DFT results

At the DFT (PBEsol) level, NbWMo<sub>2</sub> [#216] shows an incompressibility of 267 GPa.
At the MACE-MPA-0 (machine-learned potential) level, Ba<sub>2</sub>ZrTaO<sub>6</sub> [#123] shows an incompressibility of 149 GPa.
According to DFT (PBEsol), BaCdSn [P63/mmc] has an incompressibility of 34 GPa.
At the DFT (PBEsol) level, AgCuCl<sub>6</sub> [#149] shows an incompressibility of 41 GPa.